Calculated properties

With PBEsol, we obtain for GdHgGa in P63/mmc a lattice constant a of 4.612 Å, a lattice constant c of 7.133 Å, a density of 10.81 g/cm³, a mean distance to the nearest neighbour of 2.844 Å, a shortest distance from Ga to its first shell of neighbours of 2.663 Å and a longest distance from Ga to its first shell of neighbours of 2.663 Å.
Calculations on monoclinic AlScAg2S2Te2 in C2 with r2SCAN yield an energy of formation of -0.84 eV/atom.